Calculated properties

GaAl2PN2 (space group Cm) by BLYP+D3 => calculated Eg 0.56 eV
WGeTi (space group I4mm) by PBE+rVV10L => electronic density of states near the Fermi level (within about 0.2 eV) 0.464 states/eV per atom, Fermi-surface average of vF 3.331 10⁵ m/s, direction-averaged ωp 3.190 eV, basal-plane Drude plasma energy ħω_p 2.918 eV, Drude plasma energy ħω_p along the c axis 3.672 eV, ρ0λ averaged over transport directions 18.88 10⁻¹⁶ Ω m²
MgSiO3 (space group R-3c) by HSE06@PBE => calculated min. direct gap 5.774 eV [expt.: MgSiO3 (enstatite, Pbca): band gap 8.8 eV (300 K, normal-incidence specular reflectance)]
zinc-blende InP (space group F-43m), at 4 GPa by PBEsol => length of lattice vector a 5.771 angstrom, ρ_calc 5.037 g/cm3, nearest-neighbor distance averaged over all atoms 2.499 angstrom, shortest P nearest-neighbour distance 2.499 angstrom, distance from phosphorus to the furthest atom in its first coordination sphere 2.499 angstrom, volume change -5.128 % [expt.: InP (F-43m) at ambient pressure: a = 5.87 Å (300 K); InP (cubic, F-43m) at ambient pressure: density 4.79 g/cm³]
hcp strontium by PBEsol => elastic constant C13 4.39 GPa, elastic constant C33 26.54 GPa, elastic constant C44 6.25 GPa, Poisson's ratio (Hill) 0.268, polycrystalline P-wave velocity 2.735 km/s, polycrystalline transverse sound velocity 1.539 km/s [expt.: Sr (Fm-3m): transverse speed of sound 1520 m/s; Sr (fcc, Fm-3m): Poisson's ratio 0.28 (polycrystal, derived from measured elastic moduli); Sr (α (Cu type, fcc), Fm-3m): longitudinal speed of sound 2780 m/s]
Cd₂CaSb₂ (space group P3̄m1) by PBEsol => G_VRH 20.15 GPa, isotropic Young's modulus in the Voigt–Reuss–Hill (VRH) scheme 52.56 GPa, elastic constant C11 82.40 GPa, elastic constant C12 33.81 GPa, elastic constant C13 25.72 GPa, elastic constant C33 69.74 GPa
rock-salt barium telluride (space group Fm3̄m), +1.5% uniaxial strain along [001] by PBE0@PBE => calculated Eg 2.87 eV
MgGeN₂ (magnesium germanium nitride) (space group R3̄m), -1.5% biaxial strain in the (0001) plane by GLLB-SC => me* 0.47 mₑ